| Compound | Space group | System | Method | Mean width of the phonons, as a share of their frequency, at 600 K by the Boltzmann equation in r2SCAN+U, with one element's mass changed [%] | Share of the lattice thermal conductivity that is tunnelling between modes at 600 K by the Boltzmann equation in r2SCAN+U, with one element's mass changed [%] | Share of the heat-carrying phonons' scattering that is by four-phonon collisions at 600 K by the Boltzmann equation in r2SCAN+U, with one element's mass changed [%] | Free path beyond which half of the heat is carried at 600 K by the Boltzmann equation in r2SCAN+U, with one element's mass changed [nm] |
|---|---|---|---|---|---|---|---|
| SrV$_4$O$_9$ (strontium vanadium oxide) | P4/n, no. 85 | temperature: 600, mass of: Sr, mass: 300.0 | Boltzmann equation in r2SCAN+U, with Sr's mass set to 300 | 3.02 | 21.69 | 11.5 | 20.5 |